[DFT (r2SCAN)] Al5Sb2P2As (C2) (remark: doubtful: it includes the strain energy of another functional's geometry): mixing energy relative to Al5P4As and Al5Sb4As in the I-4 structure = 30.66 meV atom⁻¹